First-principles data

We ran DFT (r2SCAN) on 6H-TcBaO$_{3}$ and found that its density is 6.93 g/cm³, its energy above competing phases is -73 meV/atom and its cohesive energy is 5.77 eV/atom. We ran r2SCAN+rVV10 on BiNi$_{2}$Fe [No. 53] and found that its density is 9.16 g/cm³, its energy above competing phases is 42 meV/atom, its cohesive energy is 4.37 eV/atom and its states at Fermi level is 0.45 per eV per atom. We ran r2SCAN+rVV10 on SnAlO$_{2}$ [No. 14] and found that its density is 5.36 g/cm³, its energy above competing phases is 195 meV/atom, its cohesive energy is 5.50 eV/atom and its states at Fermi level is 0.09 per eV per atom. We ran r2SCAN+rVV10 on MgRu3Sb3 [Ia-3d] and found that its density is 9.22 g/cm³, its energy above competing phases is 219 meV/atom, its cohesive energy is 4.38 eV/atom and its states at Fermi level is 0.37 per eV per atom. We ran DFT (r2SCAN) on SrCl$_{2}$ (strontium chloride) [No. 58] and found that its density is 2.67 g/cm³ and its cohesive energy is 4.27 eV/atom. Measurements on SrCl2 (Fm-3m) find a density of 3.05 g/cm³ (given as specific gravity) and a cohesive energy of 295.9 kcal/mol. When TiGeMoO$_{6}$ [No. 12] is calculated with r2SCAN+U, the density is 5.56 g/cm³ and the energy above competing phases is 189 meV/atom. We ran r2SCAN+U on zinc-blende cobalt(II) oxide [No. 216] and found that its density is 5.25 g/cm³. When CoO (Fm-3m) is measured, the density is 6.47 g/cm³ (slightly cobalt-deficient Co1-xO). We ran r2SCAN+rVV10 on ScAgTe$_{3}$ [No. 63] (spin-restricted) and found that its density is 5.75 g/cm³, its cohesive energy is 3.61 eV/atom and its states at Fermi level is 0.145 per eV per atom. When AlNiAsSe [No. 59] is calculated with r2SCAN+rVV10, the density is 4.75 g/cm³, the energy above competing phases is 243 meV/atom, the cohesive energy is 4.02 eV/atom and the states at Fermi level is 0.41 per eV per atom. When Y4CoSi2 [P-6] is calculated with DFT (r2SCAN), the density is 4.81 g/cm³, the energy above competing phases is 33 meV/atom, the cohesive energy is 4.96 eV/atom and the states at Fermi level is 0.66 per eV per atom. We ran DFT (r2SCAN) on NbZnF$_{6}$ [No. 102] and found that its density is 4.08 g/cm³, its energy above competing phases is 59 meV/atom and its cohesive energy is 4.60 eV/atom. We ran r2SCAN+rVV10 on Au4MoTe4 [P1] and found that its density is 10.74 g/cm³, its energy above competing phases is 73 meV/atom, its cohesive energy is 3.54 eV/atom and its states at Fermi level is 0.22 per eV per atom. When ScMgN [No. 129] is calculated with DFT (r2SCAN), the density is 3.08 g/cm³, the energy above competing phases is 860 meV/atom, the cohesive energy is 4.10 eV/atom and the states at Fermi level is 0.13 per eV per atom. We ran DFT (r2SCAN) on LaSrGe$_{3}$ [No. 122] and found that its density is 5.41 g/cm³, its energy above competing phases is 21 meV/atom, its cohesive energy is 4.21 eV/atom and its states at Fermi level is 0.31 per eV per atom. We ran DFT (r2SCAN) on Ga$_{2}$Mn$_{2}$Y [No. 139] and found that its density is 6.10 g/cm³, its energy above competing phases is -22 meV/atom, its cohesive energy is 3.74 eV/atom and its states at Fermi level is 0.46 per eV per atom. We ran DFT (r2SCAN) on VO(PO$_{4}$) (vanadyl phosphate) [No. 63] and found that its density is 2.98 g/cm³, its energy above competing phases is 73 meV/atom and its cohesive energy is 5.54 eV/atom.